Q: What does r2SCAN+rVV10 give for Nb7Sr6O21 in R-3?
A: The enthalpy of formation is -3.18 eV/atom.

Task: estimate the r2SCAN meta-GGA result for cubic BAs in F-43m.
Answer: enthalpy of formation -0.10 eV/atom

Measurements on PoO2 (Fm-3m) find a formation enthalpy of -60 kcal/mol (298 K).
Q: What does r2SCAN meta-GGA give for PoO2 in Fm-3m?
A: The enthalpy of formation is -1.02 eV/atom.

In experiments on NbGe2 (P6222), the formation enthalpy is -87.1 kJ/mol (hexagonal, 298 K, derived from disproportionation temperature and thermodynamic data).
Task: estimate the r2SCAN meta-GGA result for NbGe2 in P6222.
Answer: enthalpy of formation -0.33 eV/atom